DFT results

- a-InGaZnO<sub>4</sub> at a low density of 5.53 g/cm³, nearest metal to an H on metal at an O vacancy holding one H (charge +1): LAK ΔSCF on r2SCAN geometries (remark: not checked against measurements; a learned potential made the glass; some sites aren't minima in HSE06; some sites include a lasting rearrangement of the glass) 1σ spread of the In 3d core-level binding-energy shift over 6 sites where that atom is In 0.24 eV
- a-In-Zn-O (cation ratio In:Zn = 2:1), metal atom (of those within 4 Å) whose 1s level changes most at interstitial H (charge +1): HSE06 ΔSCF on r2SCAN geometries (remark: not checked against measurements; a learned potential made the glass; some sites include a lasting rearrangement of the glass) 1σ spread of the In 3d core-level binding-energy shift over 4 sites where that atom is In 0.19 eV, 1σ spread of the Zn 2p core-level binding-energy shift over 4 sites where that atom is Zn 0.22 eV
- amorphous In-Ga-Zn oxide (In:Ga:Zn = 2:3:1), metal with a share of the trapped electrons at interstitial H (charge -1; with two electrons trapped on metals): r2SCAN ΔSCF (remark: not checked against measurements; a learned potential made the glass; most sites may ionize in a larger cell; some sites include a lasting rearrangement of the glass; most sites are probably less stable than at charge +1) 1σ spread of the In 3d core-level binding-energy shift over 7 sites where that atom is In 0.28 eV
- amorphous InGaZnO_x (In/Ga/Zn molar ratio 3/1/1), nearest metal to an H on metal at an O vacancy holding one H (charge +1): HSE06 ΔSCF on r2SCAN geometries (remark: not checked against measurements; a learned potential made the glass; some sites include a lasting rearrangement of the glass) 1σ spread of the In 3d core-level binding-energy shift over 5 sites where that atom is In 0.19 eV
- amorphous InGaZnO_x (In/Ga/Zn molar ratio 2/1/1), nearest metal to an H on metal at an O vacancy holding one H (charge -1; with two electrons trapped on metals): HSE06 ΔSCF on r2SCAN geometries (remark: not checked against measurements; a learned potential made the glass; most sites may ionize in a larger cell; some sites include a lasting rearrangement of the glass; most sites are probably less stable than at charge +1) 1σ spread of the In 3d core-level binding-energy shift over 4 sites where that atom is In 0.22 eV, 1σ spread of the Zn 2p core-level binding-energy shift over 6 sites where that atom is Zn 0.16 eV
- amorphous InGaZnO_x (In/Ga/Zn molar ratio 5/1/6), metal with a share of the trapped electrons at an O vacancy holding one H (charge -1; with two electrons trapped on metals): HSE06 ΔSCF on r2SCAN geometries (remark: not checked against measurements; a learned potential made the glass; most sites may ionize in a larger cell; some sites aren't minima in HSE06; some sites include a lasting rearrangement of the glass; most sites are probably less stable than at charge +1) 1σ spread of the In 3d core-level binding-energy shift over 14 sites where that atom is In 0.26 eV
- amorphous InGaZnO_x (In/Ga/Zn molar ratio 10/1/1), nearest metal to an H on metal at an O vacancy holding one H (charge -1; with two electrons trapped on metals): HSE06 ΔSCF on r2SCAN geometries (remark: not checked against measurements; a learned potential made the glass; most sites may ionize in a larger cell; some sites include a lasting rearrangement of the glass; most sites are probably less stable than at charge +1) 1σ spread of the In 3d core-level binding-energy shift over 7 sites where that atom is In 0.14 eV
- In<sub>2</sub>O<sub>3</sub> in the amorphous phase, metal atom (of those within 4 Å) whose 1s level changes most at interstitial H (charge +1): r2SCAN ΔSCF (remark: not checked against measurements; a learned potential made the glass; some sites aren't minima in HSE06; some sites include a lasting rearrangement of the glass) 1σ spread of the In 3d core-level binding-energy shift over 16 sites where that atom is In 0.26 eV
- a-In-Zn-O (cation ratio In:Zn = 5:1), metal with a share of the trapped electrons at interstitial H (charge -1; with two electrons trapped on metals): LAK ΔSCF on r2SCAN geometries (remark: not checked against measurements; a learned potential made the glass; most sites may ionize in a larger cell; most sites include a lasting rearrangement of the glass; most sites are probably less stable than at charge +1) 1σ spread of the In 3d core-level binding-energy shift over 13 sites where that atom is In 0.22 eV
- amorphous InGaZnO_x (In/Ga/Zn molar ratio 3/2/1), metal with a share of the trapped electrons at an O vacancy holding one H (charge -1; with two electrons trapped on metals): LAK ΔSCF on r2SCAN geometries (remark: not checked against measurements; a learned potential made the glass; most sites may ionize in a larger cell; some sites include a lasting rearrangement of the glass; most sites are probably less stable than at charge +1) 1σ spread of the In 3d core-level binding-energy shift over 9 sites where that atom is In 0.32 eV
- amorphous InGaZnO_x (In/Ga/Zn molar ratio 4/2/3), metal atom (of those within 4 Å) whose 1s level changes most at an O vacancy (charge +2): LAK ΔSCF on r2SCAN geometries (remark: not checked against measurements; a learned potential made the glass; some sites include a lasting rearrangement of the glass) 1σ spread of the In 3d core-level binding-energy shift over 8 sites where that atom is In 0.12 eV
- a-In-Zn-O (cation ratio In:Zn = 1:1), nearest metal to an H on metal at an O vacancy holding one H (charge +1): r2SCAN ΔSCF (remark: not checked against measurements; a learned potential made the glass; some sites include a lasting rearrangement of the glass) 1σ spread of the In 3d core-level binding-energy shift over 6 sites where that atom is In 0.28 eV, 1σ spread of the Zn 2p core-level binding-energy shift over 6 sites where that atom is Zn 0.11 eV